Simulation summary

Crystal & System & Functional & Orientation-averaged phonon thermal conductivity at 300 K [W/m-K] & Mean κ_lat of the monoisotopic crystal at T = 300 K [W/m-K] \\
\hline
cubic magnesium peroxide & biaxially strained by -1% in the (001) plane & PET-OMat-S (machine-learned potential) & 30.19 & 31.54 \\